Relaxed structures from a DFT study of Mg on Si's site at the threading edge (a-type) dislocation in SiC (P63mc)

They can include metastable forms and reference structures, such as a clean host or a free molecule. Learned potentials proposed many of the starting structures, and made any amorphous part.

The defect in the dipole's cell (C240MgSi239, charge +1, net moment 1 μB), relaxed in r2SCAN:
480
Lattice="13.9724 -16.1839 0.0157 16.7774 16.1839 -0.0009 0 0 10.0766" pbc="T T T"
Si 10.427 -11.224 0.011
Si 8.998 -8.563 0.012
Si 7.483 -5.971 0.01
Si 10.502 -5.933 0.009
Si 3.004 -3.27 0.009
Si 8.901 -3.327 0.012
Si 11.85 -3.197 0.008
Si 21.287 -2.925 0.024
Si 9.948 -0.523 0.007
Si 19.135 -0.257 0.023
Si 4.052 2.106 0.011
Si 7.654 2.096 0.023
Si 22.571 2.538 0.02
Si 19.822 2.564 0.014
Si 18.183 5.126 0.014
Si 24.19 5.067 0.017
Si 21.187 5.2 0.026
Si 16.616 7.734 0.005
Si 19.649 7.729 0.012
Si 22.726 7.69 0.012
Si 21.198 10.249 0.008
Si 18.167 10.347 0.006
Si 16.806 13.048 0.002
Si 4.804 -0.774 0.079
Si 7.11 -0.8 0.113
Si 23.365 -0.27 0.062
C 18.796 -0.114 1.829
C 14.85 -13.966 1.9
C 13.5 -11.272 1.899
C 16.628 -11.32 1.907
C 10.439 -11.234 1.893
C 8.998 -8.588 1.89
C 12.04 -8.598 1.895
C 15.115 -8.592 1.9
C 18.224 -8.586 1.903
C 21.329 -8.554 1.904
C 7.481 -6.006 1.881
C 10.501 -5.958 1.89
C 13.527 -5.903 1.895
C 16.609 -5.857 1.896
C 19.73 -5.778 1.903
C 22.886 -5.765 1.902
C 5.954 -3.473 1.853
C 8.903 -3.36 1.887
C 3.017 -3.265 1.891
C 11.849 -3.222 1.896
C 14.881 -3.169 1.895
C 18.009 -3.081 1.9
C 21.296 -3.072 1.892
C 24.58 -3.066 1.905
C 7.289 -0.753 1.94
C 4.674 -0.685 1.928
C 1.838 -0.493 1.876
C 10.031 -0.542 1.886
C 12.967 -0.456 1.888
C 15.962 -0.394 1.886
C 26.562 -0.403 1.897
C 29.6 -0.44 1.897
C 23.562 -0.217 1.894
C 4.111 2.092 1.896
C 7.513 2.057 1.904
C 10.782 2.215 1.893
C 13.882 2.299 1.883
C 25.525 2.344 1.884
C 28.528 2.26 1.893
C 16.839 2.411 1.867
C 22.601 2.489 1.901
C 19.742 2.563 1.887
C 5.821 4.807 1.891
C 8.98 4.883 1.899
C 12.104 4.976 1.891
C 15.155 5.044 1.886
C 24.195 5.036 1.892
C 18.159 5.109 1.889
C 21.182 5.137 1.897
C 10.467 7.672 1.891
C 13.558 7.705 1.888
C 16.608 7.72 1.888
C 19.648 7.695 1.889
C 22.721 7.653 1.887
C 21.196 10.218 1.88
C 18.171 10.332 1.887
C 12.044 10.395 1.886
C 15.131 10.381 1.887
C 16.81 13.033 1.889
C 13.751 13.066 1.888
Si 13.22 -14.857 2.525
Si 11.927 -12.152 2.526
Si 15.02 -12.186 2.524
Si 10.504 -9.478 2.528
Si 13.564 -9.492 2.527
Si 16.664 -9.506 2.524
Si 19.784 -9.524 2.521
Si 8.998 -6.853 2.528
Si 5.944 -6.814 2.529
Si 12.027 -6.832 2.526
Si 15.085 -6.791 2.523
Si 18.194 -6.745 2.515
Si 21.312 -6.7 2.514
Si 7.451 -4.291 2.519
Si 4.445 -4.248 2.519
Si 10.417 -4.207 2.524
Si 13.405 -4.118 2.524
Si 16.496 -4.049 2.52
Si 26.113 -3.995 2.525
Si 19.709 -3.911 2.499
Si 22.892 -3.918 2.494
Si 5.974 -1.775 2.514
Si 8.723 -1.615 2.524
Si 3.19 -1.505 2.535
Si 11.567 -1.437 2.521
Si 14.548 -1.38 2.517
Si 17.619 -1.299 2.519
Si 24.908 -1.266 2.497
Si 28.015 -1.34 2.521
Si 5.727 0.964 2.47
Si 9.291 1.179 2.505
Si 2.377 1.253 2.505
Si 12.441 1.32 2.513
Si 15.469 1.39 2.515
Si 26.943 1.371 2.519
Si 23.984 1.474 2.503
Si 18.367 1.571 2.51
Si 4.211 3.906 2.5
Si 7.424 3.89 2.499
Si 10.597 4.017 2.51
Si 13.683 4.09 2.515
Si 25.666 4.099 2.524
Si 16.692 4.17 2.518
Si 22.66 4.233 2.541
Si 19.682 4.286 2.539
Si 8.929 6.716 2.511
Si 12.034 6.779 2.515
Si 15.096 6.816 2.52
Si 18.126 6.846 2.529
Si 24.232 6.774 2.53
Si 21.179 6.854 2.535
Si 19.661 9.419 2.527
Si 10.471 9.495 2.504
Si 13.579 9.491 2.516
Si 16.634 9.475 2.523
Si 18.262 12.081 2.524
Si 15.247 12.151 2.518
Si 17.067 14.807 2.516
Mg 21.64 -1.054 2.599
Si 21.135 1.699 2.657
C 20.885 0.224 4.183
C 5.957 -1.862 4.33
C 13.262 -14.861 4.426
C 11.945 -12.159 4.422
C 15.035 -12.188 4.424
C 10.51 -9.486 4.419
C 13.572 -9.497 4.422
C 16.669 -9.505 4.426
C 19.787 -9.532 4.431
C 9 -6.865 4.411
C 5.941 -6.821 4.408
C 12.026 -6.843 4.417
C 15.084 -6.794 4.424
C 18.192 -6.746 4.426
C 21.314 -6.705 4.429
C 4.439 -4.275 4.391
C 7.453 -4.321 4.395
C 10.414 -4.233 4.407
C 13.386 -4.131 4.418
C 16.482 -4.046 4.425
C 26.132 -3.999 4.431
C 19.676 -3.904 4.431
C 22.925 -3.896 4.429
C 8.753 -1.692 4.403
C 3.232 -1.526 4.41
C 11.533 -1.463 4.415
C 14.522 -1.397 4.412
C 28.055 -1.353 4.419
C 17.641 -1.282 4.4
C 24.951 -1.298 4.403
C 5.663 1.053 4.416
C 9.266 1.178 4.422
C 2.41 1.259 4.417
C 12.393 1.308 4.417
C 15.427 1.373 4.414
C 26.978 1.366 4.42
C 24.01 1.514 4.412
C 18.341 1.582 4.409
C 4.214 3.918 4.41
C 7.414 3.864 4.414
C 10.583 4.006 4.414
C 13.665 4.076 4.415
C 25.676 4.097 4.42
C 16.68 4.157 4.415
C 22.662 4.232 4.42
C 19.673 4.297 4.417
C 8.922 6.704 4.415
C 12.027 6.772 4.415
C 15.091 6.807 4.415
C 18.119 6.843 4.413
C 24.234 6.77 4.416
C 21.177 6.853 4.413
C 19.657 9.41 4.405
C 10.472 9.495 4.413
C 13.582 9.486 4.414
C 16.638 9.471 4.411
C 15.269 12.144 4.411
C 18.278 12.072 4.404
C 17.113 14.792 4.412
C 21.13 1.673 4.492
Si 18.976 -0.09 4.947
Si 14.881 -13.97 5.048
Si 13.514 -11.277 5.045
Si 16.634 -11.323 5.04
Si 12.043 -8.605 5.047
Si 15.114 -8.597 5.044
Si 18.224 -8.599 5.044
Si 21.328 -8.575 5.044
Si 7.478 -6.022 5.048
Si 10.495 -5.973 5.047
Si 13.515 -5.912 5.044
Si 16.596 -5.857 5.044
Si 19.727 -5.817 5.046
Si 22.89 -5.799 5.048
Si 5.95 -3.517 5.05
Si 3.042 -3.279 5.038
Si 11.819 -3.238 5.043
Si 14.844 -3.174 5.041
Si 17.964 -3.057 5.048
Si 4.79 -0.702 5.004
Si 12.911 -0.47 5.045
Si 15.931 -0.397 5.033
Si 26.626 -0.393 5.049
Si 7.502 2.012 5.039
Si 4.111 2.107 5.022
Si 10.756 2.207 5.038
Si 13.849 2.282 5.041
Si 28.563 2.254 5.049
Si 5.819 4.793 5.029
Si 8.971 4.857 5.026
Si 12.093 4.963 5.034
Si 15.144 5.032 5.041
Si 10.464 7.656 5.032
Si 13.558 7.697 5.037
Si 16.606 7.718 5.044
Si 19.645 7.693 5.049
Si 21.193 10.207 5.046
Si 18.18 10.328 5.041
Si 12.058 10.391 5.035
Si 15.143 10.377 5.039
Si 16.844 13.026 5.038
Si 13.789 13.065 5.034
Si 10.454 -11.238 5.05
Si 9.001 -8.592 5.05
Si 8.893 -3.415 5.051
Si 21.299 -3.283 5.143
Si 24.63 -3.058 5.055
Si 7.266 -1.017 5.1
Si 9.965 -0.56 5.064
Si 1.914 -0.501 5.058
Si 29.66 -0.445 5.054
Si 23.687 -0.162 5.059
Si 16.817 2.396 5.053
Si 25.561 2.351 5.061
Si 22.634 2.523 5.084
Si 19.689 2.607 5.1
Si 24.206 5.043 5.057
Si 18.141 5.113 5.054
Si 21.178 5.141 5.056
Si 22.719 7.651 5.051
C 18.967 -0.295 6.85
C 14.867 -13.965 6.941
C 13.506 -11.266 6.935
C 16.627 -11.312 6.935
C 10.445 -11.232 6.935
C 9.006 -8.569 6.929
C 12.041 -8.589 6.933
C 15.115 -8.587 6.936
C 18.229 -8.589 6.941
C 21.33 -8.56 6.943
C 7.483 -5.992 6.921
C 10.494 -5.94 6.928
C 13.52 -5.895 6.934
C 16.61 -5.852 6.939
C 19.738 -5.767 6.939
C 22.874 -5.744 6.941
C 5.95 -3.496 6.91
C 3.036 -3.277 6.907
C 8.868 -3.345 6.917
C 11.814 -3.216 6.927
C 14.859 -3.165 6.932
C 17.996 -3.073 6.938
C 24.583 -3.054 6.944
C 21.288 -2.845 6.932
C 5.131 -0.783 6.878
C 6.771 -0.807 6.892
C 2.034 -0.507 6.94
C 9.809 -0.546 6.941
C 12.876 -0.464 6.93
C 15.921 -0.413 6.916
C 26.6 -0.408 6.931
C 29.678 -0.446 6.94
C 23.533 -0.314 6.896
C 4.109 2.112 6.926
C 7.588 2.088 6.936
C 10.8 2.229 6.933
C 13.88 2.295 6.93
C 25.529 2.33 6.939
C 28.547 2.257 6.936
C 16.871 2.37 6.935
C 19.739 2.599 6.946
C 22.641 2.57 6.931
C 5.83 4.789 6.93
C 8.997 4.896 6.922
C 12.111 4.986 6.926
C 15.164 5.037 6.929
C 18.157 5.124 6.932
C 24.211 5.071 6.934
C 21.183 5.185 6.922
C 10.468 7.681 6.926
C 13.562 7.71 6.927
C 16.609 7.732 6.926
C 19.644 7.717 6.923
C 22.723 7.68 6.925
C 21.193 10.228 6.918
C 18.176 10.343 6.92
C 12.044 10.404 6.928
C 15.138 10.391 6.926
C 16.84 13.037 6.921
C 13.769 13.074 6.923
Si 4.576 -2.491 7.549
Si 19.476 -2.043 7.545
Si 17.316 0.594 7.535
Si 16.524 -13.114 7.57
Si 13.364 -13.042 7.569
Si 11.997 -10.358 7.569
Si 15.084 -10.39 7.565
Si 18.226 -10.444 7.566
Si 8.97 -10.299 7.574
Si 7.49 -7.703 7.571
Si 10.523 -7.694 7.569
Si 13.567 -7.686 7.565
Si 16.658 -7.676 7.564
Si 19.768 -7.64 7.568
Si 5.954 -5.178 7.568
Si 8.961 -5.089 7.571
Si 11.966 -4.999 7.564
Si 15.019 -4.963 7.562
Si 18.122 -4.892 7.561
Si 24.483 -4.861 7.568
Si 21.297 -4.84 7.578
Si 7.339 -2.543 7.572
Si 10.245 -2.327 7.565
Si 13.254 -2.253 7.561
Si 16.322 -2.196 7.558
Si 26.252 -2.181 7.57
Si 23.073 -2.068 7.566
Si 3.757 0.34 7.568
Si 8.09 0.336 7.587
Si 0.563 0.449 7.561
Si 11.238 0.453 7.568
Si 14.302 0.515 7.559
Si 28.219 0.493 7.572
Si 25.187 0.573 7.573
Si 20.116 0.902 7.562
Si 22.332 0.875 7.573
Si 5.841 2.92 7.569
Si 9.129 3.088 7.557
Si 12.282 3.193 7.558
Si 27.089 3.193 7.574
Si 15.32 3.26 7.564
Si 24.141 3.349 7.588
Si 18.244 3.399 7.59
Si 21.196 3.498 7.584
Si 7.389 5.76 7.552
Si 10.522 5.857 7.553
Si 13.613 5.922 7.558
Si 16.638 5.982 7.567
Si 19.656 6.005 7.575
Si 22.717 5.972 7.577
Si 21.186 8.519 7.568
Si 8.902 8.576 7.554
Si 12.017 8.6 7.555
Si 15.093 8.62 7.56
Si 18.138 8.601 7.564
Si 19.723 11.164 7.561
Si 13.628 11.293 7.555
Si 16.698 11.269 7.558
Si 18.42 13.905 7.557
Si 15.377 13.966 7.555
C 7.491 -7.691 9.45
C 5.958 -5.148 9.439
C 4.518 -2.477 9.431
C 7.397 -2.501 9.438
C 3.565 0.368 9.436
C 8.287 0.375 9.443
C 11.347 0.476 9.449
C 14.394 0.531 9.45
C 17.442 0.61 9.425
C 25.045 0.571 9.446
C 15.364 3.278 9.446
C 21.204 3.531 9.447
C 21.191 8.528 9.449
C 19.709 11.169 9.45
C 18.368 13.916 9.448
C 15.325 13.973 9.45
C 14.435 -15.723 9.46
C 16.494 -13.104 9.472
C 13.325 -13.033 9.463
C 11.982 -10.352 9.46
C 15.074 -10.382 9.466
C 18.228 -10.441 9.471
C 8.956 -10.3 9.456
C 10.524 -7.688 9.456
C 13.57 -7.676 9.462
C 16.664 -7.669 9.465
C 19.77 -7.619 9.469
C 22.872 -7.589 9.47
C 8.978 -5.073 9.453
C 11.983 -4.984 9.459
C 15.039 -4.951 9.46
C 18.142 -4.882 9.462
C 24.463 -4.853 9.466
C 21.298 -4.79 9.458
C 10.296 -2.303 9.454
C 13.308 -2.237 9.457
C 16.379 -2.185 9.46
C 26.197 -2.176 9.468
C 19.555 -2.059 9.469
C 23.003 -2.07 9.476
C 28.132 0.499 9.46
C 20.416 0.889 9.452
C 22.05 0.861 9.454
C 5.846 2.881 9.466
C 9.163 3.107 9.464
C 12.323 3.21 9.455
C 27.048 3.2 9.455
C 24.1 3.337 9.458
C 18.299 3.393 9.455
C 7.39 5.768 9.458
C 10.532 5.872 9.457
C 13.627 5.934 9.452
C 16.655 5.984 9.452
C 19.663 6.016 9.452
C 22.719 5.981 9.452
C 12.014 8.61 9.453
C 15.092 8.626 9.452
C 18.135 8.606 9.451
C 13.608 11.3 9.451
C 16.681 11.277 9.452
Si 14.819 -13.961 10.087
Si 13.487 -11.26 10.086
Si 16.611 -11.309 10.087
Si 12.037 -8.582 10.085
Si 15.11 -8.581 10.083
Si 18.226 -8.587 10.082
Si 21.33 -8.555 10.083
Si 13.529 -5.884 10.082
Si 16.615 -5.844 10.078
Si 19.735 -5.766 10.079
Si 22.876 -5.745 10.079
Si 5.951 -3.432 10.068
Si 14.892 -3.147 10.08
Si 18.025 -3.058 10.076
Si 24.555 -3.042 10.084
Si 1.905 -0.496 10.07
Si 12.963 -0.445 10.079
Si 16.018 -0.387 10.074
Si 26.509 -0.392 10.087
Si 29.599 -0.436 10.088
Si 10.855 2.241 10.078
Si 13.936 2.309 10.074
Si 25.481 2.334 10.083
Si 28.5 2.265 10.085
Si 16.926 2.382 10.068
Si 5.83 4.786 10.069
Si 9.013 4.908 10.076
Si 12.132 4.996 10.075
Si 15.184 5.049 10.077
Si 10.476 7.686 10.071
Si 13.568 7.718 10.075
Si 12.039 10.411 10.069
Si 15.13 10.397 10.076
Si 13.738 13.083 10.074

The defect in the dipole's cell (C240MgSi239, charge +1, net moment 1 μB), relaxed in r2SCAN:
480
Lattice="13.9724 -16.1839 0.0157 16.7774 16.1839 -0.0009 0 0 10.0766" pbc="T T T"
Si 16.596 -11.291 0.013
Si 15.108 -8.572 0.011
Si 18.231 -8.568 0.014
Si 21.329 -8.545 0.015
Si 16.63 -5.83 0.013
Si 19.756 -5.741 0.018
Si 3.011 -3.262 0.004
Si 11.869 -3.203 0.008
Si 14.915 -3.142 0.009
Si 18.056 -3.043 0.015
Si 9.968 -0.532 0.006
Si 12.984 -0.448 0.006
Si 26.491 -0.41 0.013
Si 23.33 -0.3 0.019
Si 7.633 2.069 0.015
Si 8.999 4.901 0.003
Si 4.822 -0.753 0.06
Si 19.181 -0.255 0.077
C 5.972 -3.462 1.843
C 7.391 -1.006 1.789
C 16.831 2.413 1.832
C 19.701 2.617 1.822
C 14.814 -13.955 1.902
C 10.415 -11.254 1.89
C 13.482 -11.27 1.9
C 16.607 -11.292 1.911
C 8.994 -8.598 1.881
C 12.036 -8.609 1.893
C 15.113 -8.578 1.905
C 18.233 -8.563 1.913
C 21.328 -8.548 1.914
C 7.485 -6.013 1.871
C 10.515 -5.98 1.883
C 13.537 -5.901 1.898
C 16.627 -5.833 1.909
C 22.9 -5.769 1.908
C 19.766 -5.725 1.921
C 8.94 -3.415 1.87
C 3.041 -3.236 1.887
C 11.869 -3.226 1.898
C 14.904 -3.159 1.903
C 24.616 -3.085 1.909
C 18.04 -3.041 1.917
C 21.396 -2.953 1.901
C 4.73 -0.618 1.931
C 1.85 -0.48 1.875
C 10.06 -0.542 1.897
C 12.992 -0.455 1.891
C 15.996 -0.377 1.889
C 26.52 -0.416 1.903
C 29.589 -0.441 1.9
C 23.405 -0.323 1.913
C 19.013 -0.119 1.935
C 7.465 1.954 1.905
C 4.028 2.146 1.894
C 10.774 2.211 1.893
C 13.875 2.303 1.879
C 25.469 2.297 1.885
C 28.494 2.251 1.895
C 22.58 2.487 1.856
C 5.807 4.8 1.899
C 8.956 4.853 1.904
C 12.093 4.971 1.891
C 15.147 5.044 1.874
C 24.186 5.026 1.875
C 18.137 5.128 1.864
C 21.172 5.139 1.876
C 22.72 7.649 1.874
C 10.461 7.657 1.894
C 13.557 7.699 1.886
C 16.606 7.73 1.878
C 19.648 7.701 1.875
C 21.205 10.226 1.87
C 18.183 10.345 1.881
C 12.054 10.381 1.89
C 15.138 10.383 1.885
C 16.823 13.039 1.886
C 13.765 13.062 1.889
Si 13.187 -14.856 2.531
Si 11.906 -12.161 2.528
Si 14.998 -12.172 2.529
Si 10.495 -9.495 2.525
Si 13.562 -9.49 2.529
Si 16.662 -9.477 2.532
Si 19.786 -9.509 2.533
Si 9.005 -6.866 2.521
Si 5.947 -6.821 2.519
Si 12.041 -6.845 2.526
Si 15.102 -6.774 2.531
Si 18.219 -6.705 2.535
Si 21.326 -6.683 2.539
Si 7.466 -4.304 2.512
Si 4.453 -4.242 2.512
Si 10.457 -4.241 2.52
Si 13.433 -4.115 2.528
Si 16.529 -4.015 2.536
Si 22.982 -3.956 2.549
Si 26.142 -4.013 2.536
Si 5.982 -1.764 2.518
Si 8.829 -1.699 2.523
Si 3.215 -1.472 2.538
Si 11.608 -1.441 2.529
Si 14.589 -1.37 2.525
Si 24.905 -1.311 2.546
Si 27.997 -1.348 2.535
Si 17.681 -1.228 2.532
Si 5.507 1.098 2.511
Si 9.319 1.166 2.522
Si 2.321 1.276 2.514
Si 12.448 1.316 2.515
Si 15.472 1.396 2.505
Si 23.909 1.442 2.54
Si 26.906 1.355 2.531
Si 18.366 1.561 2.46
Si 7.398 3.86 2.513
Si 4.173 3.951 2.511
Si 10.588 4.012 2.513
Si 13.677 4.091 2.511
Si 25.636 4.067 2.523
Si 16.685 4.167 2.498
Si 22.649 4.234 2.526
Si 19.652 4.313 2.517
Si 8.918 6.709 2.521
Si 12.032 6.773 2.518
Si 15.096 6.815 2.513
Si 24.228 6.761 2.52
Si 18.119 6.855 2.514
Si 21.175 6.851 2.519
Si 19.666 9.423 2.518
Si 10.481 9.481 2.521
Si 13.587 9.483 2.518
Si 16.64 9.482 2.518
Si 18.276 12.094 2.521
Si 15.259 12.151 2.519
Si 17.065 14.81 2.518
Si 19.728 -3.846 2.552
Si 21.085 1.856 2.634
Si 21.897 -1.284 2.654
C 5.979 -1.832 4.325
C 18.269 1.697 4.303
C 13.243 -14.862 4.429
C 11.932 -12.169 4.423
C 15.023 -12.18 4.428
C 10.503 -9.503 4.416
C 13.573 -9.495 4.424
C 16.671 -9.484 4.434
C 19.787 -9.524 4.441
C 9.005 -6.873 4.404
C 12.038 -6.852 4.417
C 5.943 -6.83 4.398
C 15.101 -6.777 4.431
C 18.222 -6.711 4.442
C 21.329 -6.693 4.445
C 4.451 -4.266 4.381
C 7.463 -4.325 4.386
C 10.439 -4.25 4.401
C 13.407 -4.129 4.423
C 16.514 -4.009 4.439
C 26.166 -4.019 4.437
C 8.786 -1.718 4.394
C 3.253 -1.504 4.41
C 11.55 -1.47 4.419
C 14.527 -1.386 4.42
C 28.054 -1.357 4.428
C 17.52 -1.281 4.397
C 21.875 -1.257 4.43
C 24.959 -1.314 4.43
C 5.584 1.093 4.429
C 9.257 1.164 4.43
C 2.383 1.273 4.421
C 12.379 1.305 4.419
C 26.959 1.344 4.423
C 15.398 1.378 4.407
C 23.956 1.414 4.416
C 21.103 1.661 4.38
C 4.191 3.939 4.419
C 7.397 3.853 4.42
C 10.571 4 4.417
C 13.652 4.075 4.411
C 25.652 4.055 4.417
C 16.656 4.176 4.397
C 22.66 4.208 4.402
C 19.639 4.281 4.396
C 8.917 6.698 4.423
C 12.029 6.761 4.417
C 15.09 6.81 4.407
C 18.117 6.846 4.398
C 21.17 6.836 4.396
C 24.232 6.756 4.405
C 19.666 9.412 4.395
C 10.49 9.466 4.425
C 13.597 9.477 4.415
C 16.649 9.474 4.405
C 15.287 12.142 4.411
C 18.295 12.081 4.4
C 17.118 14.797 4.413
C 22.994 -3.979 4.457
C 19.746 -3.823 4.457
Mg 19.86 -0.204 4.757
Si 10.43 -11.264 5.046
Si 13.499 -11.277 5.048
Si 16.617 -11.3 5.048
Si 8.996 -8.607 5.042
Si 12.04 -8.616 5.046
Si 15.117 -8.583 5.049
Si 7.481 -6.035 5.038
Si 10.508 -5.991 5.043
Si 13.529 -5.911 5.048
Si 5.961 -3.515 5.037
Si 8.921 -3.446 5.044
Si 3.053 -3.267 5.033
Si 11.842 -3.247 5.045
Si 14.868 -3.16 5.049
Si 4.805 -0.669 5.01
Si 23.476 -0.347 5.036
Si 7.481 2.015 5.05
Si 4.063 2.138 5.042
Si 10.752 2.205 5.046
Si 13.837 2.284 5.04
Si 16.776 2.415 5.044
Si 22.581 2.455 5.035
Si 5.804 4.806 5.038
Si 8.964 4.857 5.032
Si 12.088 4.959 5.035
Si 15.13 5.038 5.034
Si 24.19 5.018 5.043
Si 18.129 5.111 5.037
Si 21.168 5.11 5.033
Si 10.471 7.649 5.037
Si 22.714 7.633 5.038
Si 13.56 7.692 5.036
Si 16.607 7.719 5.034
Si 19.645 7.687 5.035
Si 21.199 10.206 5.036
Si 18.189 10.33 5.034
Si 12.07 10.374 5.039
Si 15.152 10.374 5.037
Si 16.853 13.027 5.037
Si 13.801 13.055 5.037
Si 14.851 -13.963 5.053
Si 18.233 -8.568 5.053
Si 21.33 -8.556 5.054
Si 16.625 -5.835 5.057
Si 22.918 -5.788 5.061
Si 19.766 -5.734 5.057
Si 24.65 -3.092 5.058
Si 18.03 -3.012 5.084
Si 21.45 -2.969 5.079
Si 7.315 -1.076 5.129
Si 9.989 -0.568 5.064
Si 1.913 -0.494 5.058
Si 12.926 -0.47 5.05
Si 29.65 -0.451 5.055
Si 15.943 -0.377 5.052
Si 26.587 -0.426 5.05
Si 28.533 2.241 5.051
Si 25.504 2.283 5.051
Si 19.7 2.539 5.053
C 14.851 -13.963 6.945
C 13.494 -11.269 6.937
C 16.615 -11.301 6.942
C 10.43 -11.25 6.932
C 9.002 -8.58 6.922
C 12.038 -8.598 6.932
C 15.113 -8.581 6.941
C 7.485 -6 6.911
C 10.502 -5.952 6.923
C 13.527 -5.896 6.937
C 5.954 -3.498 6.895
C 8.887 -3.361 6.904
C 3.046 -3.269 6.903
C 11.827 -3.221 6.928
C 14.871 -3.163 6.939
C 5.144 -0.776 6.877
C 6.786 -0.81 6.891
C 9.819 -0.556 6.935
C 2.036 -0.502 6.94
C 12.883 -0.466 6.936
C 15.92 -0.411 6.931
C 18.962 -0.356 6.912
C 26.593 -0.422 6.94
C 29.675 -0.449 6.943
C 23.542 -0.344 6.916
C 4.086 2.124 6.938
C 7.578 2.083 6.94
C 10.792 2.224 6.94
C 28.529 2.247 6.939
C 13.872 2.292 6.928
C 25.506 2.296 6.935
C 16.866 2.352 6.919
C 22.619 2.542 6.894
C 19.734 2.567 6.905
C 5.821 4.793 6.938
C 8.987 4.891 6.928
C 12.104 4.98 6.927
C 15.159 5.034 6.919
C 18.15 5.121 6.911
C 24.198 5.053 6.92
C 21.173 5.171 6.898
C 10.467 7.672 6.933
C 13.564 7.704 6.926
C 16.61 7.732 6.917
C 19.643 7.714 6.909
C 22.719 7.67 6.912
C 21.196 10.228 6.909
C 18.183 10.345 6.914
C 12.055 10.392 6.932
C 15.146 10.388 6.924
C 16.849 13.038 6.92
C 13.781 13.066 6.926
C 18.232 -8.576 6.951
C 21.331 -8.556 6.953
C 16.62 -5.845 6.95
C 22.886 -5.751 6.96
C 19.757 -5.745 6.955
C 18.013 -3.074 6.966
C 24.604 -3.071 6.953
C 21.331 -2.893 6.974
Si 7.356 -2.571 7.547
Si 4.585 -2.485 7.543
Si 17.37 0.547 7.522
Si 22.317 0.843 7.543
Si 20.095 0.863 7.549
Si 18.241 3.384 7.548
Si 21.184 3.474 7.545
Si 16.499 -13.1 7.575
Si 13.339 -13.046 7.571
Si 11.98 -10.369 7.567
Si 15.07 -10.382 7.569
Si 18.219 -10.428 7.572
Si 8.955 -10.316 7.564
Si 7.485 -7.717 7.559
Si 10.521 -7.708 7.563
Si 13.565 -7.687 7.567
Si 16.66 -7.665 7.571
Si 19.776 -7.611 7.574
Si 5.957 -5.184 7.556
Si 8.97 -5.109 7.561
Si 11.975 -5.007 7.564
Si 15.03 -4.96 7.568
Si 18.142 -4.882 7.575
Si 24.49 -4.872 7.572
Si 21.32 -4.779 7.579
Si 10.262 -2.337 7.561
Si 13.272 -2.256 7.563
Si 16.345 -2.193 7.565
Si 26.253 -2.196 7.57
Si 23.073 -2.092 7.573
Si 19.51 -2.037 7.575
Si 3.751 0.348 7.566
Si 8.114 0.337 7.569
Si 0.553 0.45 7.561
Si 11.251 0.448 7.569
Si 14.318 0.513 7.564
Si 25.145 0.529 7.568
Si 28.199 0.478 7.572
Si 5.825 2.928 7.573
Si 9.121 3.087 7.562
Si 12.281 3.191 7.56
Si 27.058 3.17 7.569
Si 15.322 3.251 7.553
Si 24.117 3.321 7.558
Si 7.382 5.77 7.558
Si 10.517 5.854 7.557
Si 13.61 5.916 7.555
Si 16.634 5.978 7.553
Si 19.65 5.995 7.553
Si 22.706 5.955 7.558
Si 21.184 8.512 7.555
Si 8.904 8.587 7.56
Si 12.018 8.592 7.557
Si 15.094 8.616 7.555
Si 18.139 8.599 7.553
Si 19.728 11.166 7.553
Si 13.633 11.286 7.556
Si 16.702 11.268 7.554
Si 18.423 13.908 7.555
Si 15.379 13.961 7.555
C 8.944 -10.309 9.445
C 7.489 -7.698 9.439
C 10.521 -7.7 9.45
C 5.962 -5.151 9.429
C 8.987 -5.091 9.441
C 4.53 -2.465 9.432
C 7.412 -2.541 9.4
C 3.568 0.377 9.437
C 8.305 0.367 9.422
C 17.467 0.608 9.437
C 20.419 0.898 9.447
C 22.039 0.856 9.436
C 15.356 3.28 9.431
C 24.087 3.325 9.432
C 18.287 3.399 9.412
C 21.197 3.534 9.409
C 13.619 5.93 9.448
C 16.646 5.988 9.437
C 19.656 6.018 9.433
C 22.712 5.977 9.435
C 21.191 8.528 9.437
C 15.09 8.625 9.447
C 18.136 8.61 9.441
C 19.717 11.177 9.444
C 16.686 11.279 9.448
C 18.376 13.921 9.446
C 14.43 -15.721 9.462
C 16.47 -13.091 9.476
C 13.303 -13.036 9.465
C 11.966 -10.361 9.458
C 15.06 -10.375 9.47
C 18.22 -10.432 9.479
C 13.565 -7.676 9.464
C 16.664 -7.66 9.474
C 19.774 -7.604 9.481
C 22.874 -7.592 9.479
C 11.988 -4.989 9.459
C 15.048 -4.948 9.467
C 18.155 -4.873 9.479
C 24.474 -4.864 9.473
C 21.317 -4.784 9.484
C 10.306 -2.311 9.453
C 13.321 -2.239 9.461
C 16.399 -2.18 9.469
C 26.206 -2.189 9.471
C 19.596 -2.068 9.51
C 23.024 -2.091 9.479
C 11.355 0.471 9.452
C 14.402 0.535 9.453
C 25.019 0.543 9.467
C 28.118 0.487 9.465
C 5.828 2.878 9.472
C 9.144 3.093 9.474
C 12.315 3.207 9.456
C 27.021 3.182 9.455
C 7.381 5.768 9.466
C 10.521 5.861 9.462
C 12.012 8.601 9.455
C 13.613 11.294 9.452
C 15.332 13.97 9.45
Si 16.925 2.376 10.04
Si 19.808 2.575 10.041
Si 14.794 -13.956 10.088
Si 13.471 -11.261 10.087
Si 10.408 -11.24 10.083
Si 8.994 -8.575 10.079
Si 12.033 -8.591 10.083
Si 7.486 -5.981 10.075
Si 10.512 -5.948 10.079
Si 13.539 -5.883 10.085
Si 22.883 -5.745 10.085
Si 5.956 -3.439 10.053
Si 8.921 -3.352 10.069
Si 24.573 -3.058 10.086
Si 21.32 -2.918 10.075
Si 7.122 -0.835 10.077
Si 1.901 -0.491 10.067
Si 16.045 -0.378 10.077
Si 29.588 -0.44 10.089
Si 4.023 2.126 10.074
Si 10.852 2.236 10.077
Si 13.937 2.309 10.07
Si 25.449 2.309 10.081
Si 28.474 2.255 10.086
Si 22.557 2.534 10.059
Si 5.82 4.795 10.074
Si 12.125 4.993 10.075
Si 15.179 5.047 10.065
Si 18.173 5.125 10.064
Si 24.179 5.052 10.074
Si 21.177 5.194 10.079
Si 10.471 7.68 10.075
Si 13.566 7.713 10.073
Si 16.613 7.736 10.072
Si 19.646 7.727 10.074
Si 22.723 7.682 10.075
Si 21.199 10.246 10.073
Si 18.171 10.35 10.075
Si 12.044 10.401 10.073
Si 15.132 10.395 10.074
Si 16.81 13.048 10.076
Si 13.744 13.076 10.075
